DFT-r2SCAN predicts that RhIrSe₆ (space group P-1) has a Bader partial charge averaged over Rh sites of 0.29 e, a Bader partial charge averaged over Ir sites of 0.22 e and a Bader partial charge averaged over Se sites of -0.08 e.